Simulation summary

crystal	symmetry	method	remark	ΔE relative to the Pnnm configuration [meV per atom]
WSeTe	Pnma, no. 62	PET-OMAD-S (machine-learned potential)	doubtful: it includes the strain energy of another functional's geometry	2.031